Task: estimate the PET-OMAD-S (machine-learned potential) result for an ultrathin sheet of Hf2Zr2Se3S5.
Answer: energy of mixing from HfZrSe4 and HfZrS4 as such sheets -0.222 meV/atom